Calculated properties

OH/H-terminated Si(100)-(2×1) (one of each per dimer, all OH on the same side of the dimer row), F atom (in a molecule with no bond to the surface; bonded to Cl; accepting an H bond from O; one of 2 alike) of intact adsorbed ClF3, coverage 0.85 per nm² by r2SCAN on r2SCAN+rVV10 geometries (remark: the surface is metastable, as it has a lower form; at best metastable, as a reacted form is lower; less sure, as electrons probably drifted into a level that the hole pulls down) -> Bader charge of F (with the core hole, counting its charge) 0.02 e, adsorbate's gain of Bader electrons with the core hole (which overstates the charge transfer) 0.34